First-principles data

| Compound | Space group | Case | Functional | Remark | Highest optical phonon frequency at Γ [cm⁻¹] |
|---|---|---|---|---|---|
| Ga1 Ta1 V1 | Imma | -0.5% biaxial strain in the (100) plane | DFT (PBEsol) | without LO-TO splitting | 414 |
| Mg2IrCuN2 | Pmmm | - | MACE-MPA-0 (machine-learned potential) | without LO-TO splitting | 851 |
| Co2 P2 Zr1 | P$\bar{3}$m1 | at 3 GPa | HSE06 hybrid DFT | without LO-TO splitting | 429 |
| PdZn2 | Fm-3m | on the lattice of PdAl2 | MACE-MPA-0 (machine-learned potential) | without LO-TO splitting | 173 |